First-principles data

compound  space group  method  result
Ba3 O9 Sb2 Sr1  P1̄, no. 2  r2SCAN  number of electrons in occupied 2p states per O atom 5.2; occupied O 2p band center relative to the valence band maximum -1.49 eV
C1 Hf2  Pnma, no. 62  r2SCAN  number of electrons in occupied 5d states per Hf atom 2.9; EF-referenced center of mass of the occupied Hf 5d partial DOS -2.27 eV; number of electrons in occupied 2p states per C atom 3.4; EF-referenced center of mass of the occupied C 2p partial DOS -3.44 eV
cubic zirconium oxysulfide  -  r2SCAN  number of electrons in occupied 4d states per Zr atom 2.1; occupied Zr 4d band center relative to the valence band maximum -3.62 eV; number of electrons in occupied 2p states per O atom 4.9; occupied O 2p band center relative to the valence band maximum -3.85 eV; number of electrons in occupied 3p states per S atom 4.7; occupied S 3p band center relative to the valence band maximum -1.72 eV
BaMgSbF7  P21/c  r2SCAN  number of electrons in occupied 2p states per F atom 5.7; occupied F 2p band center relative to the valence band maximum -3.16 eV
Fe8 Sc3 Ti1  R3m, no. 160  r2SCAN  number of electrons in occupied 3d states per Sc atom 2.0; EF-referenced center of mass of the occupied Sc 3d partial DOS -1.60 eV; number of electrons in occupied 3d states per Ti atom 2.9; EF-referenced center of mass of the occupied Ti 3d partial DOS -1.58 eV; number of electrons in occupied 3d states per Fe atom 6.8; EF-referenced center of mass of the occupied Fe 3d partial DOS -2.20 eV
Cs2ReCl5F  I4mm  r²SCAN+rVV10  number of electrons in occupied 5p states per Cs atom 6.0; occupied Cs 5p band center relative to the valence band maximum -7.14 eV; number of electrons in occupied 5d states per Re atom 4.8; occupied Re 5d band center relative to the valence band maximum -3.08 eV; number of electrons in occupied 3p states per Cl atom 5.5; occupied Cl 3p band center relative to the valence band maximum -2.86 eV
Al1 Cu4 Ti1  Cmmm, no. 65  r2SCAN  number of electrons in occupied 3d states per Ti atom 3.1; EF-referenced center of mass of the occupied Ti 3d partial DOS -2.44 eV; number of electrons in occupied 3d states per Cu atom 9.7; EF-referenced center of mass of the occupied Cu 3d partial DOS -3.85 eV; number of electrons in occupied 3p states per Al atom 2.9; EF-referenced center of mass of the occupied Al 3p partial DOS -4.09 eV
C₁₅H₁₁NS  Cmc2₁, no. 36  r²SCAN+rVV10  number of electrons in occupied 2p states per C atom 2.7; occupied C 2p band center relative to the valence band maximum -5.44 eV; number of electrons in occupied 1s states per H atom 0.6; occupied H 1s band center relative to the valence band maximum -6.48 eV; number of electrons in occupied 2p states per N atom 2.8; occupied N 2p band center relative to the valence band maximum -6.44 eV
B10 Ba2 H2 Na2 O19  C2, no. 5  r2SCAN  number of electrons in occupied 2p states per O atom 5.0; occupied O 2p band center relative to the valence band maximum -3.32 eV
B3 C3 Mn23  R3m, no. 160  r2SCAN  number of electrons in occupied 3d states per Mn atom 5.7; EF-referenced center of mass of the occupied Mn 3d partial DOS -2.85 eV; number of electrons in occupied 2p states per B atom 2.9; EF-referenced center of mass of the occupied B 2p partial DOS -4.08 eV; number of electrons in occupied 2p states per C atom 3.6; EF-referenced center of mass of the occupied C 2p partial DOS -5.14 eV
Na2 Pa1 S4 Sc1  P2/m, no. 10  r2SCAN  number of electrons in occupied 3d states per Sc atom 1.7; number of electrons in occupied 6d states per Pa atom 2.6; number of electrons in occupied 5f states per Pa atom 1.8; EF-referenced center of mass of the occupied Pa 5f partial DOS -1.50 eV; number of electrons in occupied 3p states per S atom 4.8; EF-referenced center of mass of the occupied S 3p partial DOS -4.18 eV
Ag1 La1 O8 S2  P1̄, no. 2  r2SCAN  number of electrons in occupied 4d states per Ag atom 10; occupied Ag 4d band center relative to the valence band maximum -0.56 eV; number of electrons in occupied 5d states per La atom 1.1; occupied La 5d band center relative to the valence band maximum -4.87 eV; number of electrons in occupied 4f states per La atom 0.2; occupied La 4f band center relative to the valence band maximum -3.31 eV
Ir1 P2 Rh1 Sr1  I4̄m2, no. 119  r2SCAN  number of electrons in occupied 4d states per Rh atom 8.1; EF-referenced center of mass of the occupied Rh 4d partial DOS -3.96 eV; number of electrons in occupied 5d states per Ir atom 7.8; EF-referenced center of mass of the occupied Ir 5d partial DOS -4.24 eV; number of electrons in occupied 3p states per P atom 3.8; EF-referenced center of mass of the occupied P 3p partial DOS -4.97 eV
MnIn2Se2S2  R3m  r²SCAN+rVV10  number of electrons in occupied 3d states per Mn atom 5.3; EF-referenced center of mass of the occupied Mn 3d partial DOS -2.52 eV; number of electrons in occupied 5s states per In atom 1.0; EF-referenced center of mass of the occupied In 5s partial DOS -7.28 eV; number of electrons in occupied 5p states per In atom 1.6; number of electrons in occupied 4p states per Se atom 4.6
Ag1 K2 Se4 V1  Fddd, no. 70  r²SCAN+rVV10  number of electrons in occupied 4p states per Se atom 4.7; occupied Se 4p band center relative to the valence band maximum -2.16 eV
Bi2 I1 O4 Tb1  P4/mmm, no. 123  r2SCAN  number of electrons in occupied 5d states per Tb atom 1.1; occupied Tb 5d band center relative to the valence band maximum -3.32 eV; number of electrons in occupied 6s states per Bi atom 1.7; occupied Bi 6s band center relative to the valence band maximum -8.67 eV; number of electrons in occupied 6p states per Bi atom 1.5; occupied Bi 6p band center relative to the valence band maximum -3.73 eV
Eu1 O7 Rb3 Si2  P6₃/mmc, no. 194  r2SCAN  number of electrons in occupied 4p states per Rb atom 5.9; occupied Rb 4p band center relative to the valence band maximum -9.37 eV; number of electrons in occupied 5d states per Eu atom 1.3; occupied Eu 5d band center relative to the valence band maximum -2.88 eV; number of electrons in occupied 4f states per Eu atom 6.2; occupied Eu 4f band center relative to the valence band maximum -0.86 eV
Ca2TaNbN4  P2/m  r2SCAN  number of electrons in occupied 5d states per Ta atom 2.9; EF-referenced center of mass of the occupied Ta 5d partial DOS -4.87 eV; number of electrons in occupied 4d states per Nb atom 3.2; EF-referenced center of mass of the occupied Nb 4d partial DOS -4.29 eV; number of electrons in occupied 2p states per N atom 4.4; EF-referenced center of mass of the occupied N 2p partial DOS -4.56 eV
Cl4 Eu1 La3 O4  Pmm2, no. 25  r2SCAN  number of electrons in occupied 5d states per La atom 1.2; occupied La 5d band center relative to the valence band maximum -2.21 eV; number of electrons in occupied 4f states per La atom 0.2; occupied La 4f band center relative to the valence band maximum -1.28 eV; number of electrons in occupied 5d states per Eu atom 1.1; occupied Eu 5d band center relative to the valence band maximum -2.25 eV
TlSbTe₂ (thallium antimony telluride)  R3̄m, no. 166  r²SCAN+rVV10  number of electrons in occupied 6s states per Tl atom 1.9; occupied Tl 6s band center relative to the valence band maximum -5.40 eV; number of electrons in occupied 6p states per Tl atom 1.2; number of electrons in occupied 5s states per Sb atom 1.9; occupied Sb 5s band center relative to the valence band maximum -9.02 eV; number of electrons in occupied 5p states per Sb atom 2.7
As1 Mn1 O6 V1  P3̄1c, no. 163  r²SCAN+U  number of electrons in occupied 4p states per As atom 1.1; occupied As 4p band center relative to the valence band maximum -6.76 eV; number of electrons in occupied 2p states per O atom 4.9; occupied O 2p band center relative to the valence band maximum -3.95 eV
In2 Mg4 Y1  P4₂/mnm, no. 136  r2SCAN  number of electrons in occupied 4d states per Y atom 2.1; EF-referenced center of mass of the occupied Y 4d partial DOS -1.57 eV; number of electrons in occupied 5s states per In atom 1.5; EF-referenced center of mass of the occupied In 5s partial DOS -5.94 eV; number of electrons in occupied 5p states per In atom 3.5; EF-referenced center of mass of the occupied In 5p partial DOS -2.16 eV
C2 Co1 Na2 O6  P1̄, no. 2  r²SCAN+U  number of electrons in occupied 3d states per Co atom 7.2; occupied Co 3d band center relative to the valence band maximum -2.48 eV; number of electrons in occupied 2p states per C atom 1.4; occupied C 2p band center relative to the valence band maximum -6.62 eV; number of electrons in occupied 2p states per O atom 4.9; occupied O 2p band center relative to the valence band maximum -3.73 eV
Fe1 Ga2 Pd1  P4/mmm, no. 123  r2SCAN  number of electrons in occupied 4p states per Ga atom 2.3; EF-referenced center of mass of the occupied Ga 4p partial DOS -4.28 eV